Computed values

According to r²SCAN, PrNi3 (R-3m) has a ρ of 8.78 g/cm³, a formation energy ΔEcp relative to the most competing phases of 6 meV/atom and a total density of states (TDOS) at EF of 0.75 per eV per atom. According to r2SCAN+rVV10, MgAl2Se2S2 (R-3m) has a ρ of 3.19 g/cm³, a formation energy ΔEcp relative to the most competing phases of 3 meV/atom and a cohesive energy of 4.26 eV/atom. Measurements on Rb2CO3 (P21/c) find a density of 3.545 g/cm³. At the r²SCAN level, Rb2CO3 (P2_1/c) shows a ρ of 3.55 g/cm³, a formation energy ΔEcp relative to the most competing phases of -287 meV/atom and a cohesive energy of 4.81 eV/atom. According to r2SCAN+rVV10, ordered In0.5Ga0.5As0.5P0.5 (R3m) has a ρ of 5.03 g/cm³, a formation energy ΔEcp relative to the most competing phases of 88 meV/atom and a cohesive energy of 3.42 eV/atom. According to r2SCAN+rVV10, SrGa2S4 (Cccm) has a ρ of 3.60 g/cm³, a formation energy ΔEcp relative to the most competing phases of 15 meV/atom and a cohesive energy of 4.26 eV/atom. At the r2SCAN+rVV10 level, Sc2Nb3Si3 (Amm2) shows a ρ of 5.47 g/cm³, a formation energy ΔEcp relative to the most competing phases of 27 meV/atom, a cohesive energy of 6.15 eV/atom and a total density of states (TDOS) at EF of 0.38 per eV per atom. In experiments on PdHg (P4/mmm), the density is 14.88 g/cm³ (potarite, measured on natural mineral). According to r²SCAN, potarite (PdHg) has a ρ of 14.57 g/cm³, a formation energy ΔEcp relative to the most competing phases of -24 meV/atom, a cohesive energy of 2.51 eV/atom and a total density of states (TDOS) at EF of 0.25 per eV per atom. According to r²SCAN, LuCuO3 (Pnma) has a ρ of 8.80 g/cm³, a formation energy ΔEcp relative to the most competing phases of 47 meV/atom and a cohesive energy of 5.59 eV/atom.